{"compound": "CrICl₂", "space_group": "C2/m, No. 12", "method": "harmonic phonons (r2SCAN+U+rVV10, with PBEsol+U's Born charges)", "lowest optical phonon at Γ (negative if imaginary) by r2SCAN+U [cm⁻¹]": 60, "highest phonon at Γ without the LO shift by r2SCAN+U [cm⁻¹]": 349, "lowest phonon among the waves that double the cell (negative if imaginary) by r2SCAN+U [cm⁻¹]": 19, "most imaginary phonon (negative, or 0 if there is none) by r2SCAN+U [cm⁻¹]": 0, "top of the phonon spectrum by r2SCAN+U [cm⁻¹]": 362, "mean phonon frequency by r2SCAN+U [cm⁻¹]": 181}
{"compound": "Y2O3", "space_group": "R-3", "method": "r2SCAN meta-GGA", "bulk modulus [GPa]": 147, "observed": "Y2O3 (Ia-3): bulk modulus = 145 GPa"}
{"compound": "HfTi2O", "space_group": "Cmmm", "method": "r2SCAN+rVV10", "shear modulus [GPa]": 110, "Young's modulus [GPa]": 270}
{"compound": "GaPt₃Y₄", "space_group": "Pm, No. 6", "system": "(210) facet", "method": "r2SCAN meta-GGA", "surface energy [J/m2]": 1.13}